tetragonal ordered Mg₀.₅Zn₀.₅Se (space group P4̄m2, no. 115), substitutional molybdenum impurity at the zinc site (Mo_Zn), an ordered alloy; HSE06; PL FWHM (300 K, hole capture, initial charge 0) 0.36 eV
InAl3P4 (space group P-43m), Pb on Al's site, an ordered alloy; DD-RSH-CAM (remark: this method missed its lab check on levels); PL FWHM (300 K, hole capture, initial charge 0) 0.31 eV
cubic ordered Mg₀.₇₅Cd₀.₂₅Te (space group P4̄3m, no. 215), substitutional hafnium impurity at the magnesium site (Hf_Mg), an ordered alloy; DD-RSH-CAM; emission bandwidth at room temperature for electron capture by a center of charge +2 0.27 eV
alpha-aluminium fluoride, substitutional vanadium impurity at the aluminum site; DD-RSH-CAM (remark: this method missed its lab check on levels); emission bandwidth at room temperature for electron capture by a center of charge +1 1.03 eV
cubic ordered AlSb₀.₁₂₅As₀.₈₇₅ (space group F4̄3m, no. 216), substitutional tantalum impurity at the aluminum site (Ta_Al), an ordered alloy, on the 16e site with 4 As neighbours at a mean 2.48 Å; DD-RSH-CAM; emission bandwidth at room temperature for electron capture by a center of charge +1 0.20 eV
orthorhombic ordered Mg₀.₅Zn₀.₅O (space group Pmc2₁, no. 26), substitutional cobalt impurity at the zinc site (Co_Zn), an ordered alloy; HSE06 (remark: this method missed its lab check on levels); emission bandwidth at room temperature for electron capture by a center of charge +1 0.70 eV
magnesium aluminate spinel, substitutional platinum impurity at the magnesium site (Pt_Mg); DD-RSH-CAM; emission bandwidth at room temperature for electron capture by a center of charge +1 0.80 eV
α-germanium selenide (space group Pnma, no. 62), substitutional bismuth impurity at the selenium site (Bi_Se); HSE06 (remark: may be too deep; a charge may not be stable; not checked against measurements); emission bandwidth at room temperature for electron capture by a center of charge 0 0.24 eV
cubic ordered Mg₀.₁₂₅Zn₀.₈₇₅Se (space group F4̄3m, no. 216), substitutional palladium impurity at the zinc site (Pd_Zn), an ordered alloy, on the 4b site with 4 Se neighbours at a mean 2.47 Å; DD-RSH-CAM; emission bandwidth at room temperature for electron capture by a center of charge 0 0.29 eV
tetragonal PbTiO3 (space group P4mm), Br on O's site, on the 1b site with 1 Ti neighbours at a mean 1.76 Å; HSE06 (remark: this method missed its lab check on levels); PL FWHM (300 K, hole capture, initial charge 0) 0.67 eV
cubic ordered ZnSe₀.₂₅S₀.₇₅ (space group P4̄3m, no. 215), carbon in an interstitial position (Cᵢ), an ordered alloy; DD-RSH-CAM (remark: a lower state may be missing; this method missed its lab check on levels); emission bandwidth at room temperature for electron capture by a center of charge +1 0.51 eV
monoclinic Al₇BN₈ (space group Cm, no. 8), substitutional potassium impurity at the aluminum site (K_Al), an ordered alloy, on the 4b site with 4 N neighbours at a mean 1.90 Å; HSE06 (remark: a lower state may be missing); emission bandwidth at room temperature for electron capture by a center of charge -1 0.65 eV